## rhombohedral Co3Mg3B4O12 (R3, no. 146)
r²SCAN results
largest local spin magnetic moment μ_spin: 2.680 μB

## tetragonal Ga2O2Se (I4/mmm, no. 139)
LDA results
average volume per atom: 13.0 Å3/atom

## monoclinic MoSnTe4 (P2/m, no. 10)
LDA results
density of states N(E) averaged over approximately E_F ± 0.2 eV: 0.673 states/eV per atom

## tetragonal CrMoSr2O6 (P4/mmm, no. 123), ε_biax = +2% in the (001) plane
r²SCAN results
remark: not the ground state
net magnetization: 0.26 Bohr magnetons per atom

## triclinic Ga3AlLi4O8 (P1, no. 1), ε_biax = +1.2% in the (001) plane
GGA-PBEsol results
theoretical energy band gap: 3.62 eV

## vacancy-ordered double perovskite cesium tin(IV) bromide
PET-OMat-S+D3(BJ) (machine-learned potential) results
average volume per atom: 36.2 Å3/atom

## tetragonal ThSbTe (P4/nmm, no. 129), ε_biax = -1% in the (100) plane
r²SCAN results
remark: doubtful
density of states N(E) averaged over approximately E_F ± 0.2 eV: 0.429 states/eV per atom

## trigonal Hg5MgS3Se3 (P3m1, no. 156)
TPSS results
theoretical energy band gap: 0.00 eV

## trigonal In8P2As3Sb3 (P3m1, no. 156)
GGA-PBE results
average volume per atom: 31.3 Å3/atom

## WP2 (C2/m), +1% uniaxial strain along [001]
GGA-PBE results
density of states N(E) averaged over approximately E_F ± 0.2 eV: 0.288 states/eV per atom
strain energy per atom: 1.323 meV/atom
longitudinal stress in uniaxial tension (+) or compression (−): 2.873 GPa

## tetragonal Si2C3 (I-4m2, no. 119), under uniaxial strain of +2.4% in the [001] direction
LAK results
average volume per atom: 9.6 Å3/atom

## monoclinic Ga2Si2O7 (C2/c, no. 15)
GGA-PBEsol results
highest Γ-point phonon frequency of the simulation cell: 1099 cm-1

## hexagonal Co3Ti3Ge2Si (P-62m, no. 189)
GGA-PBE results
formation energy: -0.67 eV atom⁻¹

## cubic GeTe (Fm-3m)
GW (G₀W₀@PBE) results
theoretical minimum direct band gap: 0.344 eV

## rhombohedral SbGaSe2Te (R3m, no. 160)
r²SCAN results
remark: doubtful: the gap is so narrow that the bands may be crossed or inverted
theoretical minimum direct band gap: 0.482 eV

## bcc antimony
PET-OMAD-S (machine-learned potential) results
longitudinal sound speed in the polycrystalline material: 3.376 km s⁻¹
polycrystalline transverse sound velocity: 1.400 km s⁻¹
Debye temperature derived from elastic moduli: 159.3 K
expt.: Sb (R-3m): longitudinal speed of sound 3.4 km/s, transverse speed of sound 1800 m/s (295 K), Debye temperature 200 K (0 to 300 K, approximate value)